Formula  Symmetry  Method  Volume per atom [Å^3/atom]
Zr4AlGe  I422  DFT (r2SCAN)  20.5
Ti2VAg  P4/mmm  DFT (r2SCAN)  16.4
KTcF6  P312, #149  DFT (r2SCAN)  18.6
C16H17ClO6  C2, #5  r2SCAN+rVV10  9.3
W8Mo2Fe  C2/m, #12  DFT (r2SCAN)  15.6
Rb3AmF8  I4/mmm, #139  DFT (r2SCAN)  19.1
ScAg2Ga  P6_3/mmc, #194  DFT (r2SCAN)  18.5
PdPaBr6  C2/m  r2SCAN+rVV10  31.0